Computed values

According to TASK, Au on Si's site near the interface of pseudomorphic Si0.75Ge0.25 on Si(001) (2.1 Å into the Si0.75Ge0.25 from interface 1, site bonded to 4 Si) (remark: one site in one model; shallow levels aren't counted) has a stable defect charge at E_F − E_V = 0, with E_V that of Si0.75Ge0.25 of 0.00 e and a stable charge state for the Fermi level at the Si0.75Ge0.25 conduction band minimum of -1 e.